Calculations on the N-Ga pair (N(Ge)–Ga(Ge)) in diamond-cubic germanium (lowest formation energy configuration for each q) with r2SCAN yield a minimum eigenvalue of the elastic dipole tensor P(q = -2), electron chemical potential at the VBM (positive for a defect that expands the host) of -13.9 eV, an intermediate principal double-force moment of the defect (elastic dipole, positive = expansive), charge -2, Fermi level at the top of the valence band of -13.6 eV and a maximum principal elastic dipole, charge -2, EF − E_VBM = 0 (positive for expansion) of 4.8 eV.
With r2SCAN ΔSCF on r2SCAN+rVV10 geometries, we obtain for a Mo atom (bonded to 4 N, and to Ru of the surface) of intact adsorbed Mo(NtBu)2(NMe2)2 on bare Ru(0001) (coverage 0.63 per nm²) (remark: its lab check passed, but had no case like this; partly dissociated, with a bond stretched by over 18%; its calibration, in a metal, may not carry over; less sure for a transition metal in a compound) a Mo 3d5/2 core-level binding energy relative to EF (calibrated against one experimental peak) of 228.80 eV.
With ωB97M-V/C-PCM//B3LYP-D4, we obtain for the aq. reaction producing SiH2F(OSiH3) + H2SO4 from SiH2F(SiH3) + S(O)2(OH)(OOH) (1 M undissociated species in pure water, implicit solvent only) (remark: checked against only a few measurements) a ΔG_rxn at 25 °C of -559.5 kJ/mol.
With r2SCAN, we obtain for the S-S pair (S(C)–S(C)) in 4H-carborundum (4H structure, net charge 0, on one carbon site having 4 silicon atoms 1.89 Å away and another having 4 between 1.88 and 1.90 Å away) (remark: such values missed their lab check) a mean initial-state C 1s binding energy shift of 2 atoms at 2.7 Å from the defect centre, relative to the pristine crystal of 0.11 eV, a mean initial-state C 1s binding energy shift of 2 atoms at 2.8 Å from the defect centre, relative to the pristine crystal of -0.01 eV, an initial-state shift in C 1s core-electron binding energy (ΔCEBE) from its perfect-crystal value, for a single atom 3.5 Å from the defect center of 0.27 eV, an initial-state shift in C 1s core-electron binding energy (ΔCEBE) from its perfect-crystal value, for a single atom 3.9 Å from the defect center of -0.07 eV, an initial-state shift in C 1s core-electron binding energy (ΔCEBE) from its perfect-crystal value, for a single atom 4.2 Å from the defect center of 0.25 eV and an initial-state shift in C 1s core-electron binding energy (ΔCEBE) from its perfect-crystal value, for a single atom 4.7 Å from the defect center of 0.28 eV.
With HSE06, we obtain for Hf-site Fe (Fe(Hf)) in hafnium(IV) silicate [I41/amd] (charge +1, spin 7/2, about C1 symmetry, nucleus: O with 1 Si at 1.66 Å and 1 Hf at 2.13 Å, 2.82 Å from the atom with the most spin) an isotropic hyperfine interaction with the oxygen-17 nucleus of -7.07 MHz, an A_dip(¹⁷O) (A∥ = A_iso + 2A_dip) of -16.1 MHz, a ¹⁷O quadrupole coupling constant of -11.7 MHz, a quadrupole asymmetry parameter of 0.69, a N↑ − N↓ in the atom's Voronoi cell of 0.704 electrons and a s-projected spin magnetization within the atom's PAW sphere of 0.011 electrons.
Calculations on a surface Zn atom (bonded to 4 O; 1.3 Å below the adsorbate-free surface's top heavy atom; one of 3 alike) beside intact adsorbed Mo(CO)6 on hydroxyl-terminated wurtzite ZnO(0001) with bridging OH at a surface density of 5.6 nm⁻² (surface coverage 0.92 nm⁻²) with r2SCAN ΔSCF on r2SCAN+rVV10 geometries (remark: its lab check passed, but had no case like this; the slab has an unscreened polarization field; a bond of the surface opens) yield a Zn 2p3/2 core-level shift from the substrate line (final-state part only) of 0.26 eV.
With TASK on r2SCAN geometries, we obtain for InGaZnO4 (space group R3m) with 6.25% Sc substitution on the Zn sublattice (7.7×10²⁰ cm⁻³) (Ga and Zn on separate crystal planes, periodically arranged neutral dopants, cell fixed to the undoped r2SCAN one, spin-orbit interaction omitted) (remark: the same calculation in HSE06 missed its lab check) a Fermi level position with respect to the valence band edge (EF − Ev) of 3.630 eV, an energy upshift ΔE of the fundamental absorption edge of 0.962 eV, an electron Drude effective mass of 0.406 mₑ and an unscreened free-carrier plasma energy of 1.61 eV.
With RPBE//rev-vdW-DF2, we obtain for the reaction MoOCl4(g) + 3 SiH4(g) → MoSi2(s) + SiCl4(g) + 5 H2(g) + H2O(g) (remark: this method missed its lab check, putting depositions too far uphill) an electronic energy of reaction of -3.47 eV, a Gibbs reaction energy at 200 °C, all gases at 1 bar each of -4.83 eV, a Gibbs reaction energy at 300 °C, all gases at 1 bar each of -5.11 eV and a Gibbs reaction energy at 400 °C, all gases at 1 bar each of -5.40 eV.
With rev-vdW-DF2, we obtain for CH2CHCH2 adsorbed on silicon-terminated RhSi(011) with the MnP structure (lattice axes b < a < c) and a precoverage of 6.3 Cl per nm² (cell cross-section 1.58 nm^2) (remark: this method missed its lab check on clean surfaces) a formation energy referenced to gas-phase CH4 and H2 of 2.80 eV and a coverage-induced change in adsorption energy from the clean surface (positive if weaker) of 0.64 eV.
With r2SCAN ΔSCF on r2SCAN+rVV10 geometries, we obtain for a Cl atom (bonded to Al, and to Hf of the surface; one of 2 alike) of intact adsorbed AlCl3 on F-terminated monoclinic HfO2(001) (7.6 bridging F/nm²) (surface coverage 0.95 nm⁻²) (remark: its lab check passed, but had no case like this; one of several forms of this termination; the surface is metastable, as it has a lower form) a Cl 2p3/2 core-level binding energy (CLBE, from the surface's pre-adsorption vacuum level, aligned to one measured peak) of 204.83 eV.
With r2SCAN, we obtain for B at the Cu(111)/3C-SiC(111) coincidence interface with Si-terminated SiC (solute coverage 1 atom per 0.72 nm², 13:9 coincidence cell, 13.9° rotation, SiC strained -1.4% and -1.4%) (remark: not checked against measurements; an idealized interface, with no sites tried inside the SiC) an energy change on moving the solute from an interstitial site in bulk Cu to the most stable segregation site of -0.99 eV.
Calculations on polar o-HfO2 with 6.25% of the cations replaced by Mg and 3.12% of the O sites left vacant as compensation (ε = -2% (biaxial), (001) film, Hf30Mg2O62 SQS supercell, uniform P reversal, oxygen moving across the cation planes via a Pbcm structure) with PBEsol (remark: the same calculation in r2SCAN+rVV10 missed its lab check; real films switch at far lower fields) yield an intrinsic coercive field from the maximum slope of the switching path, forward of 26.1 MV/cm and an intrinsic Ec from the steepest slope of the path (backward) of 15.7 MV/cm.
With HSE06-D3(BJ)//r2SCAN+rVV10, we obtain for the etch step (*Si)(*SiH)2SiH + F2(g) → (*Si)(*SiH)2SiF + HF(g) (F2 replacing H) on H/Si(110) at a coverage of one H on every top-layer Si atom (supercell cross-section 1.25 nm²) (remark: its k-points omit Γ, so the gap may be too wide) a theoretical HOMO–LUMO gap of the thin slab before the step, including surface states of 2.51 eV, an E_HOMO − E_vac of the slab before reaction of -5.54 eV, a slab LUMO energy vs. vacuum before the reaction step of -3.03 eV, a theoretical gap between the highest occupied and lowest unoccupied levels of the thin slab, surface states included, after the step and loss of any gaseous product of 2.51 eV, a highest occupied orbital energy ε_HOMO of the slab relative to E_vac (post-step, any volatile product removed) of -5.69 eV and a slab LUMO energy vs. vacuum after reaction, with any gas-phase product removed of -3.18 eV.
Calculations on the product complex of the gas-phase protolysis Hf(N(CH3)2)4 + (CH3)2NNH2 → Hf(CH3N(CH3)NH)(N(CH3)2)3 + HN(CH3)2 (spin multiplicity 1) with PW6B95-D3(BJ)//ωB97X-D3(BJ) (remark: not checked against measurements) yield a ΔH(298 K) relative to separated reactants of -86.7 kJ/mol.
With r2SCAN+rVV10, we obtain for the etch step *Ru + *F → RuF(g) (the Ru is an adatom, and takes F from the terrace) on RuAl(110) with a terrace F coverage of 1.0 nm⁻² (1.00 nm^2 surface supercell) (remark: not checked against measurements; its electronic state is in doubt; r2SCAN+rVV10's magnetism here may be an artefact; the open-shell product is less sure) an energy to desorb the gaseous product of 5.61 eV.
Calculations on a surface Ga atom (bonded to 3 N, and to 2 F of the adsorbate; level with the adsorbate-free surface's top heavy atom) beside intact adsorbed MoF6 on GaN(10-10) (clean surface) (surface coverage 1.01 nm⁻²) with PBEsol ΔSCF on r2SCAN+rVV10 geometries (remark: its lab check passed, but had no case like this; its calibration, in a metal, may not carry over) yield a Ga 2p3/2 core-level binding energy (CLBE, from the surface's pre-adsorption vacuum level, aligned to one measured peak) of 1122.59 eV.
Calculations on cleavage of SiH2I2* into SiHI2* + H* on a CoSi2(111) slab terminated by Si and pre-covered by 6.3 CH2CHCH2 per nm² (cell cross-section 1.12 nm^2) with r2SCAN+rVV10//rev-vdW-DF2 (remark: the same calculation in rev-vdW-DF2 missed its lab check on clean surfaces' barriers; the surface itself rearranges; the layer rearranges into a higher form than its reference, and a lower one may exist; the search may have missed a lower arrangement of the layer; the barrier may be too low, as DFT didn't follow the whole path) yield a barrier height from the adsorbed reactant to the transition state of 2.13 eV and a transition-state energy relative to the gas-phase reactant of 1.64 eV.
With LAK on r2SCAN geometries, we obtain for Te-doped GaSb (F-43m, 6.25% of Sb sites substituted, 1.1×10²¹ cm⁻³) (neutral dopants in a periodic supercell, lattice constants fixed at the undoped r2SCAN+rVV10 values, without SOC) (remark: not checked against measurements) a folding-corrected band slope dE/dk at the Fermi surface relative to the undoped band's of 0.98, a spectral weight of the unfolded band at the Fermi surface of 93 %, a contribution of tellurium orbitals to the band on the Fermi surface (FS) of 5.7 % and a replaced-atom character of the undoped band at the Fermi surface of 3.3 %.
With ωB97M-V/C-PCM//B3LYP-D4, we obtain for the reaction CH3C(O)OOH + Si(OH)3(Si(SiH3)3) ⟶ CH3COOH + Si(OH)3(OSi(SiH3)3) (aqueous) (1 M undissociated species in pure water, implicit solvent only) (remark: checked against only a few measurements) a ΔG_rxn at 25 °C of -510.8 kJ/mol.
Calculations on Zn on Ga's site next to a vacancy of P in zinc-blende GaP [F-43m] (charge 0, atom: P with 1 Zn at 2.29 Å and 3 Ga at 2.34 to 2.36 Å, 2.3 Å from the defect) with HSE06 ΔSCF on r2SCAN geometries (remark: such values missed their lab check, which had only other elements; one k-point can split like atoms by about 0.3 eV) yield a change in phosphorus 2p binding energy from its perfect-crystal value of -0.28 eV.
With ωB97M-V/SMD//B3LYP-D4, we obtain for the aqueous cleavage of the Ti-O bond of TiF3-OSi(OH)3 (a cluster model of a silicate of Ti) by HCl (3 further explicit waters, etchant at 1 mol/L, its parts already together, a path on which the metal first binds the new group) (remark: this method missed its lab check; rough, as its top isn't a saddle; the metal has fewer neighbors than in many solids, so may react far more easily than its film; the metal may hold too few waters; ωB97M-V's barriers on metals are below measured ones; forms with a further bridge, which can be much lower, were left out) a largest free energy barrier at 25 °C measured from the reactants or any preceding minimum of 43.2 kJ/mol and a log10 of the Eyring rate constant per bond (s⁻¹) at 25 °C and 1 M preassociated etchant of 5.2.
With HSE06 on r2SCAN geometries, we obtain for the O atom (of those within 4 Å) whose 1s level changes most at an O vacancy holding one H (charge -1; with two electrons trapped on metals) in amorphous In2O3 (remark: such values missed their lab check; a learned potential made the glass; most sites may ionize in a larger cell; some sites aren't minima in HSE06; some sites include a lasting rearrangement of the glass; most sites are probably less stable than at charge +1) a ¹⁷O C_Q magnitude (mean of 9 sites) of 3.52 MHz, a 9-site minimum of the magnitude of C_Q = eQV_zz/h for O-17 of 1.66 MHz, a largest absolute ¹⁷O NQCC (C_Q) of 9 oxygen sites of 5.12 MHz, a 1σ dispersion in the magnitude of C_Q (e²qQ/h) for ¹⁷O over 9 sites of 1.28 MHz, a size of the quadrupole coupling C_Q of ¹⁷O, mean over the 5 sites where it's bonded to 3 In of 4.00 MHz and a size of the quadrupole coupling C_Q of ¹⁷O, mean over the 4 sites where it's bonded to 4 In of 2.91 MHz.
With PBEsol, we obtain for cobalt metal [P63/mmc] (sheared along [-12-10] on (10-10), cell otherwise free to relax) a Co–Co distance for the most elongated Co–Co neighbor pair under 14% shear strain of 2.667 Å and a Co–Co distance for the most elongated Co–Co neighbor pair under 17.5% shear strain of 2.736 Å.
Calculations on the [Sb(C4H4O6)(OH)4]⁻ anion in water (octahedral, singlet, ligand bound by 1 alcohol O and 1 carboxyl O, protonated at alcohol O and carboxyl O; ligand, in any protonation state: L-tartrate) with ωB97M-V/SMD//B3LYP-D4 with no outer waters yield an IAO-derived charge on the antimony atom of 2.39 e, an IAO-based charge of coordinated L-(+)-tartrate of -1.33 e, a mean IAO fragment charge per hydroxido ligand of -0.52 e and a q_IAO(most positive H) of 0.423 e.